DFT results

At the r2SCAN level, Nb2MoO8 (space group Cmm2) (constrained to the V2MoO8 lattice) shows a strong-absorption onset (α = 10 μm⁻¹) of 3.138 eV, a R at 589 nm of 18.09 %, a refractive index at a wavelength of 589 nm of 2.480, an absorption index k at 589 nm of 0.000, a refractive index at a wavelength of 193 nm of 2.158 and an absorption index k at 193 nm of 1.648.
At the r2SCAN level, hexagonal SrNiO3 (space group P6_3/mmc) (P = 3 GPa) shows a strong-absorption onset (α = 10 μm⁻¹) of 2.160 eV, a R at 589 nm of 35.29 %, a refractive index at a wavelength of 589 nm of 3.902, an absorption index k at 589 nm of 0.296, a refractive index at a wavelength of 193 nm of 1.539 and an absorption index k at 193 nm of 0.918.
At the evGW0@r2SCAN level, Na2Se5 (space group C2/m) (applied [001]–[010] shear of +0.75%) shows a strong-absorption onset (α = 10 μm⁻¹) of 2.134 eV, a R at 589 nm of 35.35 %, a refractive index at a wavelength of 589 nm of 3.882, an absorption index k at 589 nm of 0.430, a refractive index at a wavelength of 193 nm of 1.469 and an absorption index k at 193 nm of 1.480.
According to DD-r2SCANH, Cs2PdHgBr6 (space group I4/mmm) has a strong-absorption onset (α = 10 μm⁻¹) of 2.675 eV, a R at 589 nm of 16.23 %, a refractive index at a wavelength of 589 nm of 2.349, an absorption index k at 589 nm of 0.000, a refractive index at a wavelength of 193 nm of 1.497 and an absorption index k at 193 nm of 0.275.
At the r2SCAN level, SrCaZr2O6 (space group P4/mmm) shows a strong-absorption onset (α = 10 μm⁻¹) of 4.880 eV, a R at 589 nm of 12.57 %, a refractive index at a wavelength of 589 nm of 2.098, an absorption index k at 589 nm of 0.000, a refractive index at a wavelength of 193 nm of 2.548 and an absorption index k at 193 nm of 1.454.
According to LDA, CuAlS2 (space group Pmn21) has a strong-absorption onset (α = 10 μm⁻¹) of 2.370 eV, a R at 589 nm of 27.45 %, a refractive index at a wavelength of 589 nm of 3.160, an absorption index k at 589 nm of 0.341 and a refractive index at a wavelength of 193 nm of 2.616. Experimentally, CuAlS2 (chalcopyrite, I-42d) has a refractive index of 2.4.
At the CAM-B3LYP level, Te2O2SeS (space group Pm) shows a strong-absorption onset (α = 10 μm⁻¹) of 5.635 eV, a R at 589 nm of 18.73 %, a refractive index at a wavelength of 589 nm of 2.526, an absorption index k at 589 nm of 0.000, a refractive index at a wavelength of 193 nm of 4.303 and an absorption index k at 193 nm of 1.389.
According to HSE06, BeCu2GeS4 (space group Aem2) has a strong-absorption onset (α = 10 μm⁻¹) of 3.093 eV, a R at 589 nm of 21.13 %, a refractive index at a wavelength of 589 nm of 2.701, an absorption index k at 589 nm of 0.003, a refractive index at a wavelength of 193 nm of 2.827 and an absorption index k at 193 nm of 1.325.
At the Hartree-Fock level, InGa3AsSb3 (space group Amm2) (remark: doubtful) shows a strong-absorption onset (α = 10 μm⁻¹) of 6.375 eV, a R at 589 nm of 17.82 %, a refractive index at a wavelength of 589 nm of 2.461, an absorption index k at 589 nm of 0.000, a refractive index at a wavelength of 193 nm of 3.506 and an absorption index k at 193 nm of 0.187.
According to B3LYP, Sn2SeTe (space group Cm) has a strong-absorption onset (α = 10 μm⁻¹) of 1.833 eV, a R at 589 nm of 47.21 %, a refractive index at a wavelength of 589 nm of 5.234, an absorption index k at 589 nm of 0.893, a refractive index at a wavelength of 193 nm of 1.191 and an absorption index k at 193 nm of 2.465.
At the r2SCAN level, CsRbSn2O3 (space group R-3m) shows a strong-absorption onset (α = 10 μm⁻¹) of 2.913 eV, a R at 589 nm of 15.22 %, a refractive index at a wavelength of 589 nm of 2.252, an absorption index k at 589 nm of 0.222, a refractive index at a wavelength of 193 nm of 1.512 and an absorption index k at 193 nm of 0.605.
According to HSE06, Mg2Ga2O5 (space group P6_3/mmc) has a strong-absorption onset (α = 10 μm⁻¹) of 4.886 eV, a R at 589 nm of 8.054 %, a refractive index at a wavelength of 589 nm of 1.792, an absorption index k at 589 nm of 0.000, a refractive index at a wavelength of 193 nm of 1.973 and an absorption index k at 193 nm of 0.322.
At the vdW-DF2 level, HfTiGe2O8 (space group I-4) shows a strong-absorption onset (α = 10 μm⁻¹) of 2.562 eV, a R at 589 nm of 21.31 %, a refractive index at a wavelength of 589 nm of 2.715, an absorption index k at 589 nm of 0.000, a refractive index at a wavelength of 193 nm of 1.883 and an absorption index k at 193 nm of 1.076.
At the r2SCAN level, Lu2O3 (space group Cmcm) (-3% isotropic strain within the (010) plane) (remark: doubtful) shows a strong-absorption onset (α = 10 μm⁻¹) of 4.388 eV.
According to GW (G₀W₀@r2SCAN), Y3AsS3 (space group Cm) (constrained to the In3AsS3 lattice) has a strong-absorption onset (α = 10 μm⁻¹) of 3.089 eV, a R at 589 nm of 19.23 %, a refractive index at a wavelength of 589 nm of 2.562, an absorption index k at 589 nm of 0.000, a refractive index at a wavelength of 193 nm of 2.052 and an absorption index k at 193 nm of 1.648.
According to PBEsol, Sr2OTe (space group P4/nmm) has a strong-absorption onset (α = 10 μm⁻¹) of 2.947 eV, a R at 589 nm of 20.97 %, a refractive index at a wavelength of 589 nm of 2.690, an absorption index k at 589 nm of 0.020, a refractive index at a wavelength of 193 nm of 1.688 and an absorption index k at 193 nm of 1.816.
At the r2SCAN level, Hg2Cd6S7Se (space group P3m1) shows a strong-absorption onset (α = 10 μm⁻¹) of 2.719 eV, a R at 589 nm of 19.62 %, a refractive index at a wavelength of 589 nm of 2.558, an absorption index k at 589 nm of 0.267, a refractive index at a wavelength of 193 nm of 2.444 and an absorption index k at 193 nm of 1.184.
According to r2SCAN, Pb4GeS5 (space group I4) (-0.8% isotropic strain within the (001) plane) has a strong-absorption onset (α = 10 μm⁻¹) of 1.722 eV, a R at 589 nm of 44.11 %, a refractive index at a wavelength of 589 nm of 4.737, an absorption index k at 589 nm of 0.996, a refractive index at a wavelength of 193 nm of 1.036 and an absorption index k at 193 nm of 1.833.
According to HSE06, Mg4ZnS5 (space group R-3m) (constrained to the Mg4ZnSe5 lattice) has a strong-absorption onset (α = 10 μm⁻¹) of 3.994 eV, a R at 589 nm of 17.40 %, a refractive index at a wavelength of 589 nm of 2.431, an absorption index k at 589 nm of 0.000, a refractive index at a wavelength of 193 nm of 3.114 and an absorption index k at 193 nm of 2.030.
At the HSE06 level, Sr5Ge3O8 (space group I4mm) shows a strong-absorption onset (α = 10 μm⁻¹) of 2.965 eV, a R at 589 nm of 17.57 %, a refractive index at a wavelength of 589 nm of 2.444, an absorption index k at 589 nm of 0.000, a refractive index at a wavelength of 193 nm of 2.037 and an absorption index k at 193 nm of 0.928.
According to HSEsol, CsSrBi (space group P4/nmm) has a strong-absorption onset (α = 10 μm⁻¹) of 2.115 eV, a R at 589 nm of 30.04 %, a refractive index at a wavelength of 589 nm of 3.358, an absorption index k at 589 nm of 0.455, a refractive index at a wavelength of 193 nm of 0.965 and an absorption index k at 193 nm of 0.960.
At the PBEsol level, SrBi2S4 (space group Cmcm) shows a strong-absorption onset (α = 10 μm⁻¹) of 1.925 eV, a R at 589 nm of 43.98 %, a refractive index at a wavelength of 589 nm of 4.755, a refractive index at a wavelength of 193 nm of 1.442 and an absorption index k at 193 nm of 1.548.
At the GW (G₀W₀@r2SCAN) level, BaGe3Te4 (space group Pm) shows a strong-absorption onset (α = 10 μm⁻¹) of 1.600 eV, a R at 589 nm of 43.37 %, a refractive index at a wavelength of 589 nm of 4.391, an absorption index k at 589 nm of 1.398, a refractive index at a wavelength of 193 nm of 1.217 and an absorption index k at 193 nm of 2.042.
According to SCAN, BaHfP2O8 (space group P-3m1) has a strong-absorption onset (α = 10 μm⁻¹) of 5.979 eV, a R at 589 nm of 7.008 %, a refractive index at a wavelength of 589 nm of 1.720, an absorption index k at 589 nm of 0.000, a refractive index at a wavelength of 193 nm of 2.170 and an absorption index k at 193 nm of 0.477.
At the DD-r2SCANH level, NaCuSe (space group Cmme) ((001) in-plane biaxial strain of +2%, no out-of-plane cell relaxation) shows a strong-absorption onset (α = 10 μm⁻¹) of 4.550 eV, a R at 589 nm of 13.58 %, a refractive index at a wavelength of 589 nm of 2.167, an absorption index k at 589 nm of 0.000, a refractive index at a wavelength of 193 nm of 2.041 and an absorption index k at 193 nm of 1.616.
At the HSE06 level, LiAlS2 (space group R3m) shows a strong-absorption onset (α = 10 μm⁻¹) of 5.415 eV, a R at 589 nm of 15.40 %, a refractive index at a wavelength of 589 nm of 2.292, an absorption index k at 589 nm of 0.000, a refractive index at a wavelength of 193 nm of 3.546 and an absorption index k at 193 nm of 1.087.
According to PBEsol, NaAu3ZrSe2S2 (space group Cmm2) (constrained to the NaAg3ZrSe2S2 lattice) has a strong-absorption onset (α = 10 μm⁻¹) of 1.817 eV, a R at 589 nm of 31.94 %, a refractive index at a wavelength of 589 nm of 3.376, an absorption index k at 589 nm of 0.831, a refractive index at a wavelength of 193 nm of 2.223 and an absorption index k at 193 nm of 1.453.
According to HSE06, γ-TeO2 (space group P2_12_12_1) (+2% strain along [001], no Poisson relaxation) (remark: doubtful: a control may not isolate what it is meant to, or may not be quite as described) has a strong-absorption onset (α = 10 μm⁻¹) of 4.710 eV.
At the HSE06 level, titanite-type CaGe2O5 (space group C2/c) (at 12 GPa) shows a strong-absorption onset (α = 10 μm⁻¹) of 6.502 eV, a R at 589 nm of 8.431 %, a refractive index at a wavelength of 589 nm of 1.818, an absorption index k at 589 nm of 0.000, a refractive index at a wavelength of 193 nm of 2.124 and an absorption index k at 193 nm of 0.145.
At the r2SCAN level, beta-PbO (space group Pbcm) shows a strong-absorption onset (α = 10 μm⁻¹) of 2.995 eV, a R at 589 nm of 21.82 %, a refractive index at a wavelength of 589 nm of 2.753, an absorption index k at 589 nm of 0.000, a refractive index at a wavelength of 193 nm of 1.923 and an absorption index k at 193 nm of 1.556. Experiment gives it a refractive index of 2.61 (massicot, at 589 nm).
At the TASK level, cubic CaTiO3 (space group Pm-3m) shows a strong-absorption onset (α = 10 μm⁻¹) of 3.571 eV, a R at 589 nm of 15.48 %, a refractive index at a wavelength of 589 nm of 2.298, an absorption index k at 589 nm of 0.000, a refractive index at a wavelength of 193 nm of 1.727 and an absorption index k at 193 nm of 1.183. Measurements on CaTiO3 (perovskite, Pnma) find a refractive index of 2.34 (natural mineral).
At the HSE06 level, cubic perovskite LaAlO3 shows a strong-absorption onset (α = 10 μm⁻¹) of 6.058 eV, a R at 589 nm of 11.81 %, a refractive index at a wavelength of 589 nm of 2.048, an absorption index k at 589 nm of 0.000, a refractive index at a wavelength of 193 nm of 2.849 and an absorption index k at 193 nm of 0.335. In the lab, LaAlO3 (R-3c) shows a refractive index of 2 (single crystal, at 611 nm).